HSEsol gives Zn3TeSe2 [Cc] a static εr of 9.4.